We ran r2SCAN on Ba2GeO4 (space group #11) and found that its atomic volume is 18.1 Å³/atom.
We ran r2SCAN on Mg3Ni2Ge3 (space group Cmcm) and found that its nearest-neighbour bond length d(Ni–Ge) is 2.33 Å, its nearest-neighbour bond length d(Mg–Ge) is 2.79 Å and its nearest-neighbour bond length d(Mg–Ni) is 2.79 Å.
When BaCa2Ag2In2 (space group #166) is calculated with r2SCAN, the absolute value of the nuclear quadrupole coupling constant of calcium is 0.428 MHz, the highest ν_NQR(Ca) is 0.092 MHz, the principal component of the electric field gradient at the silver site is 9.25 ×10²¹ V/m², the EFG asymmetry parameter η at the Ag site is 0.00, the principal component of the electric field gradient at the indium site is -1.02 ×10²¹ V/m² and the EFG asymmetry parameter η at the In site is 0.00.
We ran r2SCAN on Cs3Hg2F7 (space group #139) and found that its r2SCAN-calculated gap in the absence of spin-orbit effects is 1.89 eV.
We ran r2SCAN+rVV10 on MgCdSe2 (space group #8) and found that its number of 4d electrons per cadmium atom in filled states is 10, its centre of gravity of the occupied Cd 4d states with respect to the top of the valence band is -7.53 eV, its number of 4p electrons per selenium atom in filled states is 5.3 and its centre of gravity of the occupied Se 4p states with respect to the top of the valence band is -1.71 eV.
We ran r2SCAN+rVV10 on LaZrTe3 (space group C2/m) and found that its atomic volume is 31.1 Å³/atom.
We ran r2SCAN on SrCu6Sb2 (space group #123) and found that its avg. Bader charge (Sr) is 1.43 e, its avg. Bader charge (Cu) is -0.01 e and its avg. Bader charge (Sb) is -0.68 e.
We ran r2SCAN on YMgPt2P2 (space group P63/mmc) and found that its unscreened plasma energy of the conduction electrons is 4.93 eV, its smallest principal value of unscreened ħω_p is 4.29 eV, its energy of the lowest-lying plasmon is 18.76 eV, its −Re(ε)/Im(ε) at a wavelength of 633 nm is 0.55, its αs (opaque sample) is 42 % and its light transmittance τv of a 10 nm layer is 47 %.
When Co2Ni6Cu3 (space group #166) is calculated with r2SCAN, the PDOS(EF) of cobalt 3d orbitals per eV per atom of Co is 0.97, the PDOS(EF) of nickel 3d orbitals per eV per atom of Ni is 0.84 and the PDOS(EF) of copper 3d orbitals per eV per atom of Cu is 0.12.
When Sc5Pt4Cu (space group #123) is calculated with r2SCAN, the volume-normalized absorption cross section of a small nanosphere in water (400–700 nm) is 32 μm²/μm³ and the volume-normalized absorption cross section of a small nanosphere in water (700–1350 nm) is 5.0 μm²/μm³.
When Li4Co3MnO8 (space group #2) is calculated with r2SCAN+U, the energy above the hull (EAH) is 35 meV per atom and the calculated density is 4.88 g/cm³.
We ran r2SCAN+rVV10 on TlInBrCl (space group #160) and found that its principal component of the electric field gradient at the thallium site is -4.67 ×10²¹ V/m², its EFG asymmetry parameter η at the Tl site is 0.00, its principal component of the electric field gradient at the indium site is -1.10 ×10²¹ V/m², its EFG asymmetry parameter η at the In site is 0.00, its absolute value of the nuclear quadrupole coupling constant of indium is 20.5 MHz and its highest ν_NQR(In) is 3.42 MHz.
We ran r2SCAN on Mg6AuGa5 (space group #65) and found that its unscreened plasma energy of the conduction electrons is 8.90 eV, its smallest principal value of unscreened ħω_p is 8.73 eV, its energy of the lowest-lying plasmon is 13.12 eV, its −Re(ε)/Im(ε) at a wavelength of 633 nm is 5.3, its αs (opaque sample) is 12 % and its light transmittance τv of a 10 nm layer is 36 %.
When ZnGa5Al (space group #123) is calculated with r2SCAN, the atomic volume is 17.6 Å³/atom.
When VNi9Ge2 (space group P4/mmm) is calculated with r2SCAN, the number of 4p electrons per germanium atom in filled states is 3.1 and the occupied Ge 4p band center relative to the Fermi level is -5.17 eV.
When LiCu3Ru2O6 (space group #12) is calculated with r2SCAN, the mean combined spin moment of each Ru atom and the polarization it induces is 2 μB.
When Ba3LaBi2O9 (space group #164) is calculated with r2SCAN, the product of resistivity and electron mean free path along the least favourable axis is 132 ×10⁻¹⁶ Ω m².
We ran r2SCAN on La2Mn3FeSi4 (space group P-4m2) and found that its nearest-neighbour bond length d(Fe–Si) is 2.42 Å, its nearest-neighbour bond length d(Mn–Si) is 2.42 Å and its nearest-neighbour bond length d(La–Si) is 3.20 Å.
When PuBO3 (space group P21/m) is calculated with r2SCAN+U, the Pu spin moment magnitude (with SOC) is 4.29 μB.
When Y7C3OI6 (space group Pmma) is calculated with r2SCAN+rVV10, the N(EF) including spin-orbit coupling is 0.24 per eV per atom.
When MnOCl (space group #11) is calculated with r2SCAN+U+rVV10, the E_f is -1.68 eV atom⁻¹.
We ran r2SCAN on NbPd7Sb2 (space group I4/mmm) (remark: metallic, and in good metals electrons carry most of the heat) and found that its B/G is 3.57, its longitudinal elastic wave velocity (vl) is 4.52 km s⁻¹, its shear-wave speed cs is 2.04 km s⁻¹, its average acoustic velocity is 2.30 km s⁻¹, its Debye temperature is 263 K and its minimal lattice thermal conductivity (k_min) is 0.70 W/m·K.
When Zr3Rh2Si4 (space group #12) is calculated with r2SCAN, the E_f is -0.98 eV atom⁻¹.
We ran r2SCAN on Pr2ZrS5 (space group #62) and found that its effective mass of electrons is 0.66 m_0.